HSE06 (partly with r²SCAN force constants) + T-matrix and Boltzmann transport predicts that substitutional Sn on the As site ($\mathrm{Sn_{As}}$) in B3 AlAs (charge -1, no free-carrier scattering, 1e20 defects/cm³) (remark: the same calculation in r2SCAN missed its lab check on dopants that give free carriers; the defect's scattering is probably a little low) has a lattice thermal conductivity at room temperature with a boundary scattering length of 20 nm of 7.17 W/(m K), a lattice thermal conductivity at room temperature with a boundary scattering length of 100 nm of 15.4 W/(m K) and a lattice thermal conductivity at room temperature with a boundary scattering length of 1000 nm of 29.1 W/(m K).
r²SCAN+rVV10 predicts that Sc-substituted AlN in the layered hexagonal phase, kept flat, with Sc at 41.7% cation-site occupancy (clamped to the wurtzite phase's (0001) plane at -2% biaxial strain, one quasi-random Al28Sc20N48 cell) has a mean q$_B$(Al) of 2.51 e, a mean q$_B$(Sc) of 1.84 e and a mean q$_B$(N) of -2.23 e.
scalar-relativistic Hartree-Fock gives an isolated neutral Ga–Mo atom pair (lowest electronic state found, relative to the separate atoms) (remark: not checked against measurements) a pair interaction energy at an interatomic distance of 0.3 Å of 8283.1 eV, a pair interaction energy at an interatomic distance of 0.35 Å of 5584.5 eV, a pair interaction energy at an interatomic distance of 0.4 Å of 3862.2 eV, a pair interaction energy at an interatomic distance of 0.45 Å of 2766.1 eV, a pair interaction energy at an interatomic distance of 0.5 Å of 2045.6 eV and a pair interaction energy at an interatomic distance of 0.6 Å of 1084.9 eV.
DFT (r2SCAN) predicts that a Zn atom (bonded to 3 O; to 4 O without the defect; 2.70 Å from the defect) at an O vacancy holding one H (charge +1; as H on metal; the missing O was bonded to 2 In and 1 Zn; nearest metals In at 2.1 Å, In at 2.1 Å, Zn at 2.7 Å, Zn at 3.6 Å and Zn at 3.6 Å) in low-density a-InGaZnO$_4$ model with ρ = 5.53 g·cm⁻³ (remark: such values missed their lab check; a learned potential made the glass) has a ⁶⁷Zn quadrupole coupling constant (C_Q) of 54.4 MHz and an EFG asymmetry parameter η of 0.01.
DFT-PBEsol gives zinc oxide (ZnO) (P6$_3$mc, no. 186) (wurtzite structure) an a of 3.231 Å and a c of 5.217 Å.
ωB97M-V/SMD//B3LYP-D4 predicts that the second transition state in the aqueous oxidation of the Ga-N bond of GaCl2(H2O)-NH2 (a cluster model of GaN) by H2O2 (3 further explicit waters, etchant at 1 mol/L, multistep oxidation; at this point: Ga-O forms, N-O forms, Ga-N breaks and O-O breaks) (remark: probably too high, as this functional overestimates saddles with a long O-O bond) has an IAO-derived charge of the gallium center of 1.06 e, an IAO charge on the leaving N of -0.75 e and a Wiberg bond order of the Ga–O bond being formed of 0.35.
RPBE predicts that a single Cu adatom on Co(0001) with a quarter monolayer of I (remark: the same calculation in r2SCAN+rVV10 missed its lab check on metal adatoms; the added element's arrangement is assumed) has an atomic adsorption energy with respect to the isolated atom (negative means binding) of -2.474 eV.
r²SCAN+rVV10//rev-vdW-DF2 gives CCHCCHCH(C)O* + O* → CCHCCCH(C)O* + OH* on Ru(10-15) (remark: not checked against measurements) a reaction energy E$_{rxn}$, non-interacting separate adsorbates of 0.41 eV.
DFT (r2SCAN) predicts that an isolated [100] nanowire with a diameter of 0.79 nm, made of Ta (Im-3m, no. 229) (9 atoms per repeat) (remark: this method missed its lab check on elements' work functions; magnetic here, unlike the bulk, perhaps spuriously) has a WF of 3.96 eV.
r²SCAN with HSE06 band edges predicts that a Ru interstitial defect ($\mathrm{Ru_{i}}$) in tetragonal ZrO$_2$ (remark: a lower state may be missing; less sure for a partly filled d or f shell; an unsure finite-size correction; the host's gap may be too narrow) has a (3+/4+) CTL above the VBM of 1.79 eV and a (3+/4+) CTL below the CBM of 3.92 eV.
r²SCAN+rVV10 predicts that w-GaN:B with B at 8.33% of cation sites ((0001) film at 0% biaxial strain, one quasi-random Ga44B4N48 cell, uniform polarization reversal through the layered hexagonal structure) (remark: this method missed its lab check; real films switch at far lower fields) has an intrinsic coercive field from the maximum slope of the switching path, forward of 39.4 MV/cm and an intrinsic switching field from the maximum slope of the energy path, backward of 40.1 MV/cm.
RPBE//rev-vdW-DF2 gives dissociation of adsorbed SiBr$_2$I into SiBr$_2$* and I* on Si-terminated C54 TiSi$_2$(111) an E$_{TS}$ − E$_{IS}$, with the adsorbed reactant as initial state of 0.03 eV.
DFT (r2SCAN) predicts that an O atom (bonded to 1 Ga and 2 Zn; 3.77 Å from the defect) at an O vacancy holding two H (charge +2; as one H on metal and a hydroxyl; the missing O was bonded to 2 Ga and 1 Zn; nearest metals Ga at 1.9 Å, Ga at 2.0 Å, Zn at 2.9 Å, Ga at 3.3 Å and Ga at 3.3 Å) in amorphous In-Ga-Zn oxide (In:Ga:Zn = 1:3:2) (remark: such values missed their lab check; a learned potential made the glass) has a C_Q(¹⁷O) of 5.15 MHz and an EFG asymmetry parameter η of 0.43.
PBEsol ΔSCF on r²SCAN+rVV10 geometries predicts that a Br atom (in Br2Hf; bonded to Hf, and to Hf of the surface; accepting an H bond from O) of the adsorbed product of the step O-H* + O-HfBr3* → (O)2HfBr2* + HBr (earlier: HfBr4 binds at O-H and loses Br as HBr) on hydroxylated m-HfO$_2$(-111) slab with 2.3 singly coordinated and 2.3 bridge-bonded OH groups per nm² of surface (coverage 0.76 per nm²) (remark: its lab check passed, but had no case like this; the product may have lower forms) has a Br 3d5/2 binding energy (referenced to the vacuum level of the adsorbate-free surface, calibrated to one measured line) of 73.78 eV.
harmonic transition-state theory on optB88-vdW//rev-vdW-DF2 predicts that the reaction TaF5* + AlI2* → TaF4* + AlFI2* on Al-terminated Al3Ta(110) (remark: the same calculation in rev-vdW-DF2 missed its lab check on barriers) has a log10 of the forward rate constant in site⁻¹ s⁻¹ at 200 °C and unit coverages of 11.8, a log10 of the forward rate constant in site⁻¹ s⁻¹ at 300 °C and unit coverages of 12.0, a log10 of the forward rate constant in site⁻¹ s⁻¹ at 400 °C and unit coverages of 12.2 and a log10 of the reverse rate constant in s⁻¹ at 300 °C, per site at unit coverages of 4.8.
a collision-limit estimate on PBE0-D3(BJ) gives the gas-phase reaction AlMe3 → AlMe2 + Me (remark: not checked against measurements) a log10 of an upper bound on the high-pressure rate constant in s⁻¹ at 200 °C of -18.6, a log10 of an upper bound on the high-pressure rate constant in s⁻¹ at 300 °C of -12.2 and a log10 of an upper bound on the high-pressure rate constant in s⁻¹ at 400 °C of -7.7.
DFT (r2SCAN) gives an O atom (bonded to 2 Ga and 1 Zn; 3.42 Å from the defect) at an O vacancy (charge 0; the missing O was bonded to 3 Ga; nearest metals Ga at 1.6 Å, Ga at 1.7 Å, Ga at 2.4 Å, Ga at 2.8 Å and Ga at 3.2 Å) in a-In–Ga–Zn–O with cation ratio In:Ga:Zn = 1:4:1 (remark: such values missed their lab check; a learned potential made the glass) a C_Q(¹⁷O) of 5.18 MHz and an EFG asymmetry parameter η of 0.70.
LAK on r²SCAN geometries gives an O atom (bonded to 2 Ga and 1 Zn; 3.70 Å from the defect) at interstitial H (charge +1; as a hydroxyl; nearest metals Zn at 2.3 Å, Ga at 2.4 Å, Zn at 2.6 Å, Zn at 2.8 Å and Ga at 3.1 Å) in non-crystalline Ga-Zn oxide of metal composition Ga:Zn = 2:1 (remark: such values missed their lab check; a learned potential made the glass) a C_Q(¹⁷O) of 4.96 MHz.
optB88-vdW//rev-vdW-DF2 predicts that SiCl3OH adsorbed on Si-terminated Mo3Si(110) (remark: the same calculation in rev-vdW-DF2 missed its lab check) has a ΔE$_{ads}$ (negative for stable adsorption) of -0.68 eV and a formation energy referenced to gas-phase H$_2$O, SiH$_4$, HCl and H$_2$ of -4.07 eV.
optB88-vdW//rev-vdW-DF2 gives SiBr$_2$ on the (111) surface of molybdenum (remark: the same calculation in rev-vdW-DF2 missed its lab check on binding energies) a harmonic Gibbs free energy of adsorption at 10 Pa and 200 °C of -2.39 eV, a harmonic Gibbs free energy of adsorption at 10 Pa and 300 °C of -2.13 eV and a harmonic Gibbs free energy of adsorption at 10 Pa and 400 °C of -1.88 eV.
PBE0-D3(BJ) predicts that the gas-phase reaction Si(CH3)3(OCH(CH2N(CH3)2)(CH3)) → Si(CH3)3(OCHCH3) + CH3N(CH2)CH3 (remark: not checked against measurements) has a reaction enthalpy Δ$_r$H at T = 298 K of 304.1 kJ mol⁻¹ and a ΔrS at 298 K, 1 bar of 228 J/(mol K).
RPBE//rev-vdW-DF2 predicts that the reaction tmeda* → CH3N(CH3)CH2CHN(CH3)CH3* + H* on Al/Co-terminated CoAl(110) (tmeda: tetramethylethylenediamine) (remark: not checked against measurements) has a reaction energy E$_{rxn}$, non-interacting separate adsorbates of -0.23 eV.
DFT (r2SCAN) gives substitutional Pt on the Ti site ($\mathrm{Pt_{Ti}}$) in rutile TiO$_2$ (P4$_2$/mnm, no. 136) (remark: the spin is unsure) a local magnetic moment on the Pt atom in charge state +1, within its PAW sphere of 0.36 Bohr magnetons and a local magnetic moment on the Pt atom in charge state -1, within its PAW sphere of 0.34 Bohr magnetons.
r²SCAN-D4//ωB97X-D3(BJ) gives the gas-phase dissociation GaMe2(OPh) → GaMe2 + OPh (remark: not checked against measurements) a bond dissociation energy at 0 K of 3.30 eV.
r²SCAN+rVV10 predicts that rutile TiO2 with 2 Bi for Ti and 1 O vacancy in 16 formula units (lowest arrangement found, stress-free, space group Cm) (remark: not checked against measurements; the rutile cell can't hold a distortion that may lower it) has an oxygen character of the valence-band-edge states of 0.62, a bismuth character of the valence-band-edge states of 0.25, a titanium character of the valence-band-edge states of 0.13, a Ti weight at the conduction band minimum (CBM) of 0.89 and an O weight at the conduction band minimum (CBM) of 0.06.
r²SCAN + spin-orbit coupling gives CsCl-type ScPt (r2SCAN structure) (remark: the lattice has imaginary phonons at 295 K in one or more functionals) a mean Fermi velocity v$_F$ of 8.17 ×10⁵ m/s.
HSE06 at r²SCAN's lattice gives a Sb–F defect pair ($\mathrm{Sb_{Si}}$–$\mathrm{F_{i}}$) in diamond cubic Si (Fd-3m, no. 227) (charge 0, C3v symmetry) a defect bond length d_F-Si from a single-k-point calculation in the 64-site supercell of 1.748 Å.
RPBE on r²SCAN geometries gives Ag migration by the interstitial mechanism in Nb2N (P-31m) (remark: not checked against measurements) a migration energy in the (001) plane of 1.31 eV, a migration barrier in all three dimensions of 2.73 eV and a highest saddle-point energy along the Ag diffusion path relative to bulk Ag of 7.93 eV.
HSE06 on r²SCAN geometries gives a Zn atom (bonded to 4 O; to 5 O without the defect; 2.49 Å from the defect) at an O vacancy (charge 0; the missing O was bonded to 1 Ga and 3 Zn; nearest metals Zn at 2.1 Å, Zn at 2.1 Å, Zn at 2.5 Å, Ga at 2.6 Å and Ga at 3.1 Å) in a-In–Ga–Zn–O with cation ratio In:Ga:Zn = 1:3:6 (remark: such values missed their lab check; a learned potential made the glass) a ⁶⁷Zn quadrupole coupling constant (C_Q) of 27.7 MHz.
B3LYP-D4/C-PCM with no outer waters gives aqueous [Fe(NCS)(H2O)5]²⁺ (octahedral, sextet, ligand bound by 1 N; ligand, in any protonation state: thiocyanate) an O–H bond length of the H with the most positive partial charge of 0.973 Å, a ZPE of 352.3 kJ mol⁻¹ and a CN(Fe) of 6.
r²SCAN+rVV10 gives tetragonal (P42/nmc) Hf0.5Zr0.5O2 with Gd on 12.5% of the cation sites and compensating vacancies on 3.12% of the O sites (clamped to the polar phase's (001) plane at 0% biaxial strain, in its own lowest orientation, one quasi-random Hf14Zr14Gd4O62 cell) (remark: the tetragonal cell is distorted, and is tetragonal only on average) an effective coordination number (ECN) of Gd of 7.4, an average first-shell bond length of Gd of 2.354 Å, an effective coordination number (ECN) of Hf of 6.6, an average first-shell bond length of Hf of 2.135 Å, an effective coordination number (ECN) of Zr of 6.8 and an average first-shell bond length of Zr of 2.166 Å.
RPBE ΔSCF on r²SCAN+rVV10 geometries gives a Cl atom (in Cl3MoO; bonded to Mo, and to 2 Cu of the surface) of the adsorbed product of the step MoOCl4 → MoOCl3* + Cl* on clean Cu(111) surface (coverage 1.14 per nm²) (remark: its lab check passed, but had no case like this; may be in another magnetic state; the product may have lower forms) a Cl 2p3/2 core-level binding energy relative to E$_F$ (calibrated against one experimental peak) of 198.48 eV.